Computed values

GGA-PBEsol gives Zr_La (next to 4 Cu, 10 Ge and 1 Pt) in CuPtLa₂Ge₄ (space group C2) (substitution level 1/8) a density of states within about 0.4 eV of the Fermi level of 0.359 states/eV per atom.